DFT results

We ran HISS on an ordinary Si-Si bond in the interfacial region of SiO2 on relaxed Si0.5Ge0.5(001) (0.7 Å into the Si0.5Ge0.5 from interface 2, total charge 0, reaction: Si-Si + HF → Si-F + H-Si) (remark: one path at one site in one model; not checked against measurements) and found that its forward barrier is 1.80 eV, its reverse barrier is 1.94 eV and its reaction energy (final less initial state) is -0.14 eV. When rhenium solute at the Σ11[1-10](113) symmetrical tilt grain boundary in face-centered cubic copper (most stable site, solute coverage of 1 atom per 0.85 nm²) is calculated with r²SCAN, the shortest Re-Cu distance from the solute is 2.55 Å, the Bader charge of the Re solute is 0.02 e, the Hirshfeld magnetic moment of the Re solute is 0.00 μB and the Voronoi volume of the Re solute is 12.5 Å³. When the beryllium–magnesium complex (Be_C–Mg_C) in cubic diamond (C) (charge -1, spin 1/2, about Cs symmetry, nucleus: C with 3 C at 1.49 to 1.50 Å and 1 Mg at 2.01 Å, with the most spin) is calculated with HSE06, the principal ¹³C hyperfine value (smallest in size) is 69.8 MHz, the principal ¹³C hyperfine value (middle in size) is 70.5 MHz, the principal ¹³C hyperfine value (largest in size) is 238 MHz and the core-polarization part of the isotropic ¹³C hyperfine coupling is -64.9 MHz. When an O atom (bonded to 2 Ga and 1 Zn; 3.11 Å from the defect) at interstitial H (charge +1; as a hydroxyl; nearest metals Ga at 2.4 Å, In at 2.5 Å, Ga at 2.5 Å, Ga at 2.8 Å and Ga at 3.0 Å) in amorphous In-Ga-Zn oxide (In:Ga:Zn = 2:3:1) is calculated with r²SCAN (remark: not checked against measurements; a learned potential made the glass; includes a lasting rearrangement of the glass; without the cell's charged background, about 0.2 eV higher per unit of positive charge; with the core hole its sign may differ), the initial-state O 1s binding-energy shift (relative to its element's mean in the defect-free film) is -0.05 eV and the initial-state O 1s binding-energy shift (relative to the same atom without the defect) is -0.01 eV. When an O vacancy with added N (charge -1; 0.1 Å into the amorphous In3GaZn2O8 from the interface; nearest its centre are N at 0.0 Å, Al at 1.8 Å and Ga at 1.9 Å) in a stack of a-Al2O3/a-In3GaZn2O8 stack is calculated with PBEsol on HSE06 geometries (remark: atoms' shifts narrowly missed their lab check; one small model of the interface), the initial-state Al 2p binding-energy shift caused by the defect (one atom 1.8 Å from the defect's centre) is -0.48 eV, the initial-state Ga 2p binding-energy shift caused by the defect (one atom 1.9 Å from the defect's centre) is -0.32 eV, the initial-state In 3d binding-energy shift caused by the defect (one atom 2.1 Å from the defect's centre) is -0.47 eV, the initial-state Al 2p binding-energy shift caused by the defect (one atom 2.4 Å from the defect's centre) is 0.23 eV, the initial-state O 1s binding-energy shift caused by the defect (one atom 2.7 Å from the defect's centre, the lower in value of 2 sorts there) is -0.44 eV and the initial-state O 1s binding-energy shift caused by the defect (one atom 2.7 Å from the defect's centre, the higher in value of 2 sorts there) is -0.24 eV. When a Zn atom (bonded to 4 O; 3.93 Å from the defect) at an O vacancy holding one H (charge -1; as H on metal; the missing O was bonded to 2 In and 1 Ga; nearest metals Zn at 1.6 Å, Ga at 1.7 Å, In at 2.3 Å, In at 2.5 Å and In at 3.7 Å) in amorphous In-Ga-Zn oxide (In:Ga:Zn = 1:2:1) is calculated with r²SCAN (remark: such values missed their lab check; a learned potential made the glass; metals trap two of the electrons, and in HSE06 such forms are almost never as stable as charge +1), the quadrupole coupling C_Q of ⁶⁷Zn is 17.9 MHz and the field-gradient asymmetry η is 0.19. When a Si dangling bond (backed by three Si, a centre of the Pb family) with added H near the interface of SiO2 on Si(001) (model 2) (1.1 Å into the Si from interface 1) is calculated with r²SCAN (remark: one site in one model; a lower structure may be missing; the same calculation in HSE06 missed its lab check), the passivation reaction energy (negative if exothermic) exchanging atoms with H2 molecules (Fermi level at mid-gap of Si) is -1.02 eV. We ran harmonic transition-state theory on RPBE//rev-vdW-DF2 on Co(tmeda)(C2H5)Cl* + H* → Co(tmeda)Cl* + C2H6* on Co(0001) (tmeda: tetramethylethylenediamine) (remark: the barrier may be far too high, as the path may not begin at the reactant's lowest pose; further bonds break past the saddle) and found that its log10 of the forward rate constant in s⁻¹ (200 °C, per site at unit coverages) is -3.8, its log10 of the forward rate constant in s⁻¹ (300 °C, per site at unit coverages) is -1.0 and its log10 of the forward rate constant in s⁻¹ (400 °C, per site at unit coverages) is 0.9.